Calculations on a neutral gold-on-silicon antisite in NpAu2Si2 (space group I4/mmm, No. 139) (25-atom cell, from the pure elements) with HSE06 (remark: doubtful: it includes the strain energy of another functional's geometry) yield an E_form of 0.7 eV.
Calculations on a neutral titanium monovacancy (next to 2 C and 4 N) in CrTiCN (space group P-1, No. 2) (32-atom cell, from the pure elements) with r²SCAN (remark: doubtful: it includes the strain energy of another functional's geometry) yield an E_form of 6.3 eV.
Calculations on a neutral palladium monovacancy in Pd6BiO8 (space group Fm-3m, No. 225) (30-atom cell, from the pure elements) with MS1 (remark: doubtful: it includes the strain energy of another functional's geometry) yield an E_form of 1.2 eV.
With r²SCAN, we obtain for a neutral tantalum monovacancy (site 1 of 2) in PtSnTa2Se8 (space group P3m1, No. 156) (36-atom cell, from the pure elements) (remark: doubtful: it includes the strain energy of another functional's geometry) an E_form of 3.3 eV.